Simulation summary

Q: What does HSE06 give for a substitutional Nb impurity in diamond cubic Si (Fd3̄m) (charge -1, spin 1, about Td symmetry, nucleus: Si with 3 Si at 2.34 Å and 1 Nb at 2.50 Å, 2.5 Å from the atom with the most spin, mean of 4 alike) (remark: the isotropic part lacks core polarization)?
A: The isotropic ²⁹Si hyperfine parameter A_iso is 31.3 MHz and the anisotropic HF interaction constant b for ²⁹Si (defined by A∥ = a + 2b) is 0.82 MHz.